compound & space group & theory & r2SCAN superconducting critical temperature from the anisotropic Eliashberg equations [K] \\
\hline
cubic TbCu₄Hg & F-43m, no. 216 & anisotropic Eliashberg theory in r2SCAN & 0.0 \\
hexagonal PmZn₃ & P6₃/mmc, no. 194 & anisotropic Eliashberg theory in r2SCAN & 2.4 \\
monoclinic Ti₂V₃C₄ & C2/m, no. 12 & anisotropic Eliashberg theory in r2SCAN & 0.3 \\
Hf2TcAl & P4/mmm & anisotropic Eliashberg theory in r2SCAN & 0.0 \\
Ti2AlN & P63/mmc & anisotropic Eliashberg theory in r2SCAN & 0.0 \\
orthorhombic RbAg₃Al₂ & Cmcm, no. 63 & anisotropic Eliashberg theory in r2SCAN & 0.0 \\
cubic ThCu₄Au & F-43m, no. 216 & anisotropic Eliashberg theory in r2SCAN & 0.0 \\
trigonal La₄Si₂I₃ & P-3m1, no. 164 & anisotropic Eliashberg theory in r2SCAN & 0.0 \\
tetragonal YAu₂Si₂ & I4/mmm, no. 139 & anisotropic Eliashberg theory in r2SCAN & 0.2 \\
Zr8C4O3 & R-3m & anisotropic Eliashberg theory in r2SCAN & 0.5 \\
delta-FeAl₃Si₂ & Pbcn, no. 60 & anisotropic Eliashberg theory in r2SCAN & 2.2 \\
cubic BaZn & Pm-3m, no. 221 & anisotropic Eliashberg theory in r2SCAN & 1.2 \\